| Compound | Symmetry | Functional | Shortest wavelength at which a waveguide's dispersion is anomalous [nm] |
|---|---|---|---|
| n = 3 Ruddlesden–Popper Sr4Ti3O10 | - | MPB, on r²SCAN with the gap of HSE06 | 693 |
| NaAlTi3O8 | Cm | MPB, on r²SCAN with the gap of HSE06 | 666 |